Computed values

r2SCAN gives MoVAlO$_{7}$ (Pnma) an electronic permittivity of 3.42, a lowest optical vibration at Γ of 42 cm⁻¹ and a highest vibration at Γ, with the longitudinal shift of 1093 cm⁻¹.
r2SCAN predicts that Bi2Al4O9 (Pbam) has an electronic permittivity of 3.95, a lowest optical vibration at Γ of 62 cm⁻¹, a highest vibration at Γ, with the longitudinal shift of 948 cm⁻¹ and a mean frequency of the polar vibrations of 188 cm⁻¹.
HSE06 predicts that V$_{2}$TlSbO$_{8}$ (Pnma) has an electronic permittivity of 3.58, a lowest optical vibration at Γ of 28 cm⁻¹ and a highest vibration at Γ, with the longitudinal shift of 1089 cm⁻¹.
r2SCAN predicts that quartz-type boron arsenate has an electronic permittivity of 3.07, a lowest optical vibration at Γ of 87 cm⁻¹ and a highest vibration at Γ, with the longitudinal shift of 1130 cm⁻¹.
HSE06 predicts that TeSO$_{4}$ (Cc) has an electronic permittivity of 3.62, a lowest optical vibration at Γ of 77 cm⁻¹ and a highest vibration at Γ, with the longitudinal shift of 1110 cm⁻¹.